According to transition-state theory on rev-vdW-DF2//r²SCAN+rVV10 (no better than guessing on published processes), the initial uptake of TiBr4 with no inhibitor on clean Cu(111) vs. amorphous SiO2 with 4.1 OH/nm² (at 10 Pa precursor) (remark: this method missed its lab check on sticking probabilities; first steps on ideal surfaces, not a film's selectivity; one patch of a glass that a learned potential made; the limits are for a further step that takes 1 s or no time; the reference surface relaxed to a lower form; the slab has a lower form; this approach missed its lab check on selectivity; uptake on Cu(111) is rough; uptake on SiO2 is rough) has a lower bound on log10 of the ratio of uptake rates, Cu(111) to SiO2, at 250 °C of -0.4, a lower bound on log10 of the ratio of uptake rates, Cu(111) to SiO2, at 400 °C of -2.9, a lower bound on log10 of the ratio of uptake rates, Cu(111) to SiO2, at 550 °C of -4.4, an upper bound of log_10(r_Cu(111)/r_SiO2), r = uptake rate, at 250 °C of 4.0, an upper bound of log_10(r_Cu(111)/r_SiO2), r = uptake rate, at 400 °C of 4.2 and an upper bound of log_10(r_Cu(111)/r_SiO2), r = uptake rate, at 550 °C of 4.2.